Computed values

crystal	symmetry	theory	result
LaMnRuGe₂	No. 119	DFT (r2SCAN)	per-atom electron population of the occupied Ru(4d) states 7.4; centre of gravity of the occupied Ru 4d states with respect to the Fermi energy -2.28 eV; per-atom electron population of the occupied Ge(4s) states 1.4; centre of gravity of the occupied Ge 4s states with respect to the Fermi energy -9.09 eV; per-atom electron population of the occupied Ge(4p) states 2.9; centre of gravity of the occupied Ge 4p states with respect to the Fermi energy -3.12 eV
NiCuZnAl	No. 216	DFT (r2SCAN)	reflectivity at 450 nm 48 %; reflectivity at 550 nm 28 %; reflectivity at 633 nm 52 %; reflectivity at 650 nm 57 %
MnFeRuSi	F-43m	DFT (r2SCAN)	ratio of absorption cross-section to particle volume for a small sphere suspended in water at wavelengths of 400 to 700 nm 9.0 μm²/μm³; ratio of absorption cross-section to particle volume for a small sphere suspended in water at wavelengths of 700 to 1350 nm 4.9 μm²/μm³
C₈H₁₂CuN₄O₆V₂	No. 14	r²SCAN+rVV10	effective DOS Nv (T = 300 K) 1.1e+21 cm⁻³; spacing between the uppermost valence band and the next one of like spin 0.00 eV; ΔE to VB top of opposite spin 0.15 eV